When the HfO2 (001) facet (monoclinic, aminated, bridging NH2 density 3.8 nm⁻², bridging OH density 3.8 nm⁻²) after an areal HCl uptake of 1.9 nm⁻² (1.05 nm² cell) is calculated with r2SCAN+rVV10 (remark: a rebuilt layer, which a real surface needn't reach; the starting surface has a lower form), the mean Bader charge before modification of surface Hf bonded to 1 Cl of the added atoms is 2.68 e, the mean Bader charge of surface Hf bonded to 1 added Cl, after modification is 2.69 e, the mean length of the intact back bonds to N, O before the modification (surface Hf bonded to 1 Cl of the added atoms) is 2.130 Å and the mean length of the intact back bonds to N, O after the modification (surface Hf bonded to 1 Cl of the added atoms) is 2.162 Å.